| Crystal | System | Method | Remark | Result |
|---|---|---|---|---|
| SiCl3F(a) → SiCl2F(a) + Cl(a) on the (110) face of CsCl-prototype RuSi terminated by both Ru and Si | - | harmonic transition-state theory on RPBE//rev-vdW-DF2 | DFT didn't follow the whole path | 300 °C reverse rate constant per site at unit coverages, log10(k/s⁻¹) -2.0; log10 of the reactive sticking coefficient at 300 °C -16.7 |
| the reaction Mo((CH3)3CNH)(NH)* → Mo(NH)* + (CH3)3CNH* on Mo/N-terminated β-Mo2N(001) | - | harmonic transition-state theory on optB88-vdW//rev-vdW-DF2 | the same calculation in rev-vdW-DF2 missed its lab check on barriers; the program warned about an electronic state; no saddle was found on the path | 300 °C reverse rate constant per site at unit coverages, log10(k/s⁻¹) 12.7 |
| surface step cyclo[CH(SiI2)CHCHCHCH]* → (Cp)* + SiI2* on the Si-terminated C54-TiSi2(111) surface | - | harmonic transition-state theory on rev-vdW-DF2 | this method missed its lab check on barriers; the surface itself rearranges | 300 °C reverse rate constant per site at unit coverages, log10(k/s⁻¹) 8.8 |
| SiCl2F2_ad → SiClF2_ad + Cl_ad on IrSi (011) (Si-terminated, axes b < a < c) | - | harmonic transition-state theory on RPBE//rev-vdW-DF2 | - | 300 °C reverse rate constant per site at unit coverages, log10(k/s⁻¹) -7.6; log10 of the reactive sticking coefficient at 300 °C -14.8 |
| the reaction SiHCl3* → SiCl3* + H* on Si-terminated tetragonal MoSi2(112) precovered with 12.1 O per nm² | 1.24 nm² cell | harmonic transition-state theory on RPBE//rev-vdW-DF2 | the surface itself rearranges; the layer rearranges into a lower form than its reference; the layer has a lower arrangement that the search missed; may include a further rebuilding of the surface; only an estimate, as no saddle converged | 300 °C reverse rate constant per site at unit coverages, log10(k/s⁻¹) -0.8 |
| reaction (Cp)* → CHCHCHCHCH* on Ni/Si-terminated NiSi(010) (axes b < a < c) | - | harmonic transition-state theory on r2SCAN+rVV10//rev-vdW-DF2 | the same calculation in rev-vdW-DF2 missed its lab check on barriers; the surface itself rearranges; the barrier may be too low, as DFT didn't follow the whole path | log10(k_−1/s⁻¹), reverse step, T = 300 °C 5.7 |
| the reaction Ru(C2H5)Cp(CO)2* + O* → Ru(cyclo[CCHCHCHCH])(C2H5)(CO)2* + OH* on Ru(0001) | - | harmonic transition-state theory on optB88-vdW//rev-vdW-DF2 | the same calculation in rev-vdW-DF2 missed its lab check on barriers; a ligand is bound by another atom than usual | 300 °C reverse rate constant per site at unit coverages, log10(k/s⁻¹) -4.4 |
| SiCl2F2_ad → SiClF2_ad + Cl_ad on PtSi (011) (Si-terminated, axes b < a < c) | - | harmonic transition-state theory on RPBE//rev-vdW-DF2 | - | 300 °C reverse rate constant per site at unit coverages, log10(k/s⁻¹) -4.9; log10 of the reactive sticking coefficient at 300 °C -12.0 |
| surface step NH3* + I* → NH2* + HI* on γ-TiAl(110) terminated by Al | - | harmonic transition-state theory on r2SCAN+rVV10//rev-vdW-DF2 | the same calculation in rev-vdW-DF2 missed its lab check on barriers; only an estimate, as no saddle converged; the slab's lower magnetic state isn't used | 300 °C reverse rate constant per site at unit coverages, log10(k/s⁻¹) 7.9 |
| SiH2N(CH3)2* → SiHN(CH3)2* + H* on the Si-terminated tetragonal WSi2(112) surface | - | harmonic transition-state theory on optB88-vdW//rev-vdW-DF2 | the same calculation in rev-vdW-DF2 missed its lab check on barriers; the surface itself rearranges | 300 °C reverse rate constant per site at unit coverages, log10(k/s⁻¹) 8.3 |
| the reaction Mo(N(CH3)2)* + H* → Mo* + HN(CH3)2* on Mo(111) | - | harmonic transition-state theory on rev-vdW-DF2 | this method missed its lab check on barriers | 300 °C reverse rate constant per site at unit coverages, log10(k/s⁻¹) 8.1 |
| reaction TiCpCl3* → Ti(cyclo[CCHCHCHCH])Cl3* + H* on Si-terminated TiSi(210) (axes b < c < a) | - | harmonic transition-state theory on optB88-vdW//rev-vdW-DF2 | the same calculation in rev-vdW-DF2 missed its lab check on barriers; a bond is so stretched that an adsorbate may be little more than its pieces; the barrier may be too low, as DFT didn't follow the whole path | 300 °C reverse rate constant per site at unit coverages, log10(k/s⁻¹) 1.8 |
| elementary step SiH2Cl2* + * → SiHCl2* + H* on Rh(111) | - | harmonic transition-state theory on optB88-vdW//rev-vdW-DF2 | the same calculation in rev-vdW-DF2 missed its lab check on barriers; it probably has a faster way to split; no saddle was found on the path; a reactant or product has no intact minimum | 300 °C reverse rate constant per site at unit coverages, log10(k/s⁻¹) -1.5 |
| ligand dissociation step Al(N(CH3)2)Br_ads → AlBr_ads + N(CH3)2_ads on the Al-terminated Al3Ta(110) slab | - | harmonic transition-state theory on optB88-vdW//rev-vdW-DF2 | the same calculation in rev-vdW-DF2 missed its lab check on barriers; the surface itself rearranges | 300 °C reverse rate constant per site at unit coverages, log10(k/s⁻¹) 8.9 |
| the reaction Cu(CF3C(O)CC(CF3)O)* → Cu* + CF3C(O)CC(CF3)O* on Al-terminated θ-CuAl2(001) | - | harmonic transition-state theory on optB88-vdW//rev-vdW-DF2 | the same calculation in rev-vdW-DF2 missed its lab check on barriers; the surface itself rearranges | 300 °C reverse rate constant per site at unit coverages, log10(k/s⁻¹) 5.4 |
| the reaction AlH3Br* + ScBr2* → AlH2Br* + ScHBr2* on Al/Sc-terminated Al3Sc(111) | - | harmonic transition-state theory on r2SCAN+rVV10//rev-vdW-DF2 | the same calculation in rev-vdW-DF2 missed its lab check on barriers; further bonds break past the saddle | 300 °C reverse rate constant per site at unit coverages, log10(k/s⁻¹) 9.2 |
| elementary step SiHBr3* + * → SiBr3* + H* on W(110) | - | harmonic transition-state theory on RPBE//rev-vdW-DF2 | it probably has a faster way to split; the saddle is mainly another motion than the bond's breaking | 300 °C reverse rate constant per site at unit coverages, log10(k/s⁻¹) -7.0; log10 of the reactive sticking coefficient at 300 °C -7.5 |
| the reaction Al(CH3CH(CH2)CH3)2(CH2CHCH2)* → Al(CH3CH(CH2)CH3)2* + CH2CHCH2* on Al/Ni-terminated NiAl(110) | - | harmonic transition-state theory on RPBE//rev-vdW-DF2 | - | 300 °C reverse rate constant per site at unit coverages, log10(k/s⁻¹) 6.9; log10 of the reactive sticking coefficient at 300 °C -10.4 |
| decomposition of adsorbed Al(CH3)Cl2 to adsorbed AlCl2 and adsorbed CH3 on the Co(0001) surface | - | harmonic transition-state theory on r2SCAN+rVV10//rev-vdW-DF2 | the same calculation in rev-vdW-DF2 missed its lab check on barriers; no saddle, as the path falls straight to the products; a reactant or product has no intact minimum | 300 °C reverse rate constant per site at unit coverages, log10(k/s⁻¹) 8.7 |
| N2* → 2 N* on the Si-terminated (10-12) surface of NbSi2 | - | harmonic transition-state theory on optB88-vdW//rev-vdW-DF2 | the same calculation in rev-vdW-DF2 missed its lab check on barriers; the surface itself rearranges | 300 °C reverse rate constant per site at unit coverages, log10(k/s⁻¹) -10.9 |
| the reaction Al(C2H5)2* + RhCl3* → Al(C2H5)2Cl* + RhCl2* on Al/Rh-terminated RhAl(110) | - | harmonic transition-state theory on RPBE//rev-vdW-DF2 | no saddle, as the path falls straight to the products | 300 °C reverse rate constant per site at unit coverages, log10(k/s⁻¹) 4.7 |
| the reaction SiHCl2* → SiCl2* + H* on Sc/Si-terminated ScSi(010) (axes c < a < b) | - | harmonic transition-state theory on optB88-vdW//rev-vdW-DF2 | the same calculation in rev-vdW-DF2 missed its lab check on barriers; the path may rise further; only an estimate, as no saddle converged; a reactant or product has no intact minimum; further bonds break past the saddle | 300 °C reverse rate constant per site at unit coverages, log10(k/s⁻¹) 6.6 |
| *AlHCl2 → *AlCl2 + *H on the Al/Ir-terminated IrAl(110) facet | - | harmonic transition-state theory on optB88-vdW//rev-vdW-DF2 | the same calculation in rev-vdW-DF2 missed its lab check on barriers | 300 °C reverse rate constant per site at unit coverages, log10(k/s⁻¹) 11.3; log10 of the reactive sticking coefficient at 300 °C 0.0 |
| Al(C2H5)3* + RuF5* → Al(C2H5)3F* + RuF4* step on the (100) surface of RuAl with Al termination | - | harmonic transition-state theory on r2SCAN+rVV10//rev-vdW-DF2 | the same calculation in rev-vdW-DF2 missed its lab check on barriers; only an estimate, as no saddle converged; further bonds break past the saddle | 300 °C reverse rate constant per site at unit coverages, log10(k/s⁻¹) -7.3 |